Simulation summary

## a single Mn adatom at an A step (with a square microfacet) of Ru(0001)
transition-state theory on PBEsol results
remark: the same calculation in r2SCAN+rVV10 missed its lab check on barriers
Γ_hop per path on the terrace at 25 °C: 1.8e+09 s⁻¹
Γ_hop per path on the terrace at 100 °C: 7.5e+09 s⁻¹
Γ_hop per path on the terrace at 250 °C: 4e+10 s⁻¹
Γ_hop per path on the terrace at 400 °C: 9.9e+10 s⁻¹

## single W adatom at a close-packed step of Ir(100)
transition-state theory on RPBE with r2SCAN+rVV10's prefactor results
remark: the same calculation in r2SCAN+rVV10 missed its lab check on barriers; the adatom is metastable, as it's lower once it enters or rearranges the surface
Γ_hop per path on the terrace at 25 °C: 3.3e-15 s⁻¹
Γ_hop per path on the terrace at 100 °C: 8.3e-10 s⁻¹
Γ_hop per path on the terrace at 250 °C: 0.0012 s⁻¹
Γ_hop per path on the terrace at 400 °C: 3.0 s⁻¹